DFT results

| Formula | Space group | experiment | Method | Calculated energy gap [eV] |
|---|---|---|---|---|
| IrRhP2S2 | P21 | - | RS-DDH | 2.16 |
| trigonal LiNbO3 | - | optical gap 3.79 eV | HSE06 hybrid DFT | 5.04 |